DFT results

[DFT (PBE)] LiPd₂Tl (I4/mmm), substitutional Pb impurity at the Tl site, site fraction 1/8: substitution energy = -0.15 eV
[revPBE] MgZnO₂ (P3m1), (112̄0) surface, film thickness 6.6 Å (remark: doubtful: it includes the strain energy of another functional's geometry): surface energy per unit area = 0.99 J m⁻²
[PW91] Zn₃CdTe₄ (P4̄3m): V/N = 30.7 A^3/atom
[DFT (PBE)] CrMnTe₂ (P4/mmm), (110) surface, film thickness 8.6 Å: mean nearest-neighbour (NN) spacing = 2.811 Å, extent of the slab's atomic coordinates along the surface normal = 6.036 Å, closest atom–atom distance = 2.756 Å
[HSE06 hybrid DFT] 1T-SnSSe, two-dimensional (2D) nanosheet, 3-layer-thick film: theoretical Eg^dir = 1.728 eV
[DFT (PBEsol)] Zr₂TaC₂N (I4/mmm): V/N = 11.9 A^3/atom
[DFT-LDA] WMoS₃Te (Pm), two-dimensional (2D) nanosheet, 1 layer thick: theoretical VBM–CBM gap = 1.53 eV
[r2SCAN meta-GGA] NaV3O8 (P21/m), neutral O vacancy (site 6 of 8), 48-atom cell, from the pure elements (remark: doubtful: it includes the strain energy of another functional's geometry): formation enthalpy = 2.79 eV